{"formula": "cubic molybdenum", "sg": "#229", "case": "N_i–S_Mo defect pair, 108-site supercell, pair distance 2.84 Å, no shared host neighbors, N coordinated to 5 Mo", "xc": "RPBE on rescaled r2SCAN geometries", "remark": "not checked against measurements; the interaction reaches far, so further shells and periodic images may matter", "E_bind (> 0 attractive, < 0 repulsive) [eV]": 0.610}